Calculated properties

* Hf₃VO₈ (C2/m, monoclinic), neutral O vacancy (Vac_O) (site 1 of 3), 36 atoms per supercell: PBE0 net spin moment of the cell 5 μB, largest spin moment on one atom 1.627 μB
* MgAl₂Se₄ (I-42m, tetragonal), Se-site P (PSe), 1/20 substitution: LDA net spin moment of the cell 0.998 μB, largest spin moment on one atom 0.297 μB
* M-yttrium tantalate (C2/c, monoclinic), Y-site Nb (NbY), 1/4 substitution: r2SCAN net spin moment of the cell 2 μB
* Zr2TiMnS6 (R3), Cd substituting for Mn, 1 in 4: HSE06 (remark: doubtful) net spin moment of the cell 9.003 μB, largest spin moment on one atom 4.314 μB
* MgF2 (Pbcn), Ag substituting for Mg, 1 in 8: WC net spin moment of the cell 1 μB, largest spin moment on one atom 0.581 μB
* magnesium orthosilicate (P-3m1, trigonal), Mg-site Pd (PdMg) (site 1 of 2), 1/8 substitution: r2SCAN+SOC net spin moment of the cell 1.991 μB, largest spin moment on one atom 1.495 μB, largest orbital moment on one atom, in size 0.215 μB
* Ga₇AlAs₈ (Fmm2, orthorhombic), Ga-site Fe (FeGa) (site 1 of 3), 1/21 substitution: PBEsol (remark: doubtful: the moment doesn't fit the electron count, so bands are partly filled on this k-mesh) net spin moment of the cell 4 μB, largest spin moment on one atom 2.976 μB
* carbon (Fd-3m, cubic), substitutional Cl impurity (ClC), 1/54 substitution: v2-sregTM (remark: doubtful) net spin moment of the cell 0.333 μB, largest spin moment on one atom 0.039 μB
* Al6N5P (P31m), neutral N vacancy (site 2 of 2), 36-atom cell: TASK net spin moment of the cell 0.997 μB, largest spin moment on one atom 0.127 μB
* CdBiS₂Cl (C2/m, monoclinic), neutral Bi-on-Cd antisite (BiCd) (next to 6 S), 30 atoms per supercell: LDA (remark: doubtful) net spin moment of the cell 0.499 μB, largest spin moment on one atom 0.256 μB
* wolframite-type scandium niobate (P2/c, monoclinic), Nb-site Ga (GaNb), 1/4 substitution: revTPSS net spin moment of the cell 2 μB, largest spin moment on one atom 0.610 μB
* lithium niobite (P6₃/mmc, hexagonal), Li-site W (WLi), 1/8 substitution: optB86b-vdW net spin moment of the cell 0.999 μB, largest spin moment on one atom 0.793 μB
* NaHgPO4 (Cmcm), Si substituting for P, 1 in 4: LDA net spin moment of the cell 0.996 μB, largest spin moment on one atom 0.234 μB
* H3CuZnO3Cl (P21/m), neutral O vacancy (site 1 of 2), 36-atom cell: PBEsol net spin moment of the cell 2 μB, largest spin moment on one atom 0.616 μB
* Te₄O₉ (R-3, rhombohedral), Te-site Mg (MgTe) (6-fold site), 1/8 substitution: PBEsol+SOC (remark: doubtful: the moment doesn't fit the electron count, so bands are partly filled on this k-mesh) net spin moment of the cell 2.527 μB, largest spin moment on one atom 0.210 μB, largest orbital moment on one atom, in size 0.002 μB
* Rb2ZrClBr5 (I4mm), Se substituting for Cl, 1 in 4: r2SCAN net spin moment of the cell 1 μB, largest spin moment on one atom 0.554 μB
* LiNbO3-type lithium tantalate, Li-site Rh (RhLi), 1/8 substitution: LDA net spin moment of the cell 2 μB, largest spin moment on one atom 1.459 μB
* Ag2HgSnS2Te2 (C2), Tl substituting for Hg, 1 in 4: AM05 (remark: doubtful) net spin moment of the cell 0.125 μB, largest spin moment on one atom 0.017 μB
* Sr2CuO2Cl (R-3m), N substituting for O, 1 in 8: N12 net spin moment of the cell 1 μB, largest spin moment on one atom 0.471 μB
* SiSe2 (P21/c), Cr substituting for Si (site 1 of 2), 1 in 8: LDA net spin moment of the cell 2 μB, largest spin moment on one atom 1.925 μB
* tetragonal barium molybdate, Ba-site Na (NaBa), 1/4 substitution: PBEsol net spin moment of the cell 1 μB, largest spin moment on one atom 0.082 μB
* rhombohedral Sb2Te3 (R-3m), Mn substituting for Sb, 1 in 14: r2SCAN+rVV10 (remark: doubtful: the moment doesn't fit the electron count, so bands are partly filled on this k-mesh) net spin moment of the cell 4.444 μB, largest spin moment on one atom 4.465 μB
* Ti₂PtPdGe₂ (Pm, monoclinic), neutral Ge vacancy (VGe) (site 7 of 8), 48 atoms per supercell: HSE06 (remark: doubtful) net spin moment of the cell 0.500 μB, largest spin moment on one atom 0.289 μB
* 2H-tungsten disulphide (P6₃/mmc, hexagonal), W-site Zn (ZnW), 1/8 substitution: vdW-DF-cx (remark: doubtful) net spin moment of the cell 0.233 μB, largest spin moment on one atom 0.035 μB